| Formula | Space group | System | experiment | Method | Remark | Electron-phonon coupling constant λ |
|---|---|---|---|---|---|---|
| CaIn | I4/mmm | - | - | linear response in r²SCAN | - | 0.33 |
| Ti₂N | P4/nmm | spin-orbit: if heavy | - | linear response in r²SCAN | - | 0.36 |
| hcp Cd | - | - | electron–phonon coupling constant 0.38 (hcp) | linear response in PBEsol | relaxed again to a c axis 6% shorter than its try's | 0.42 |
| Sc₈InS₄ | I4/m | - | - | linear response in r²SCAN | - | 0.17 |
| La₄Ge₂Cl₃ | P3̄m1 | - | - | linear response in r²SCAN | - | 0.30 |
| InTi₄N₃ | P6₃/mmc | - | - | linear response in r²SCAN | - | 0.20 |
| BaNb₇O₉ | P4/mmm | - | - | linear response in r²SCAN | - | 0.30 |
| ScZr2N3 | Immm | - | - | linear response in PBEsol | - | 0.47 |